We ran B2GP-PLYP-D3(BJ)//ωB97X-D3(BJ) on the gas-phase dissociation WCp2H → WCp2 + H (remark: not checked against measurements) and found that its bond dissociation energy at 0 K is 3.05 eV.
When the gas-phase dissociation In(allyl)Me → InMe + allyl is calculated with ωB97M-V//ωB97X-D3(BJ) (remark: not checked against measurements), the bond dissociation energy at 0 K is 0.52 eV.